DFT results

| Crystal | System | Functional | Remark | Result |
|---|---|---|---|---|
| thermal ALD of Ir on Ir(111) from Ir(CH2CHCH2)3, then NH3, then H2 | doses: 10 Pa for 2 s then 100 Pa for 10 s then 100 Pa for 10 s, with 5 s purges | a mean-field microkinetic model on RPBE//rev-vdW-DF2 (worse than guessing on published processes) | this model missed its lab check; the precursor already loosens a ligand as it lands; the model has no sink for the precursor's carbon, so any that stays limits growth; no growth of Ir; that may be false, as this functional puts deposition too far uphill | net Ir growth per cycle (100 °C) 0.00 atoms/nm²; net Ir growth per cycle (200 °C) 0.00 atoms/nm²; net Ir growth per cycle (300 °C) 0.00 atoms/nm²; net Ir growth per cycle (400 °C) 0.00 atoms/nm² |
| thermal ALD of IrSi on Si-terminated IrSi(011) (axes b < a < c) from Ir(acac)3, then SiH3N(CH3)2 | doses: 10 Pa for 2 s then 100 Pa for 10 s, with 5 s purges, acac: acetylacetonate | a mean-field microkinetic model on rev-vdW-DF2 (worse than guessing on published processes) | this model missed its lab check; growth from the precursor alone may be false; the model has no sink for the precursor's carbon, so any that stays limits growth; no growth of IrSi, with solid Si3N4 favoured; that may be false, as this functional puts deposition too far uphill | net Ir growth per cycle (100 °C) 0.00 atoms/nm²; net Si growth per cycle (100 °C) 0.00 atoms/nm² |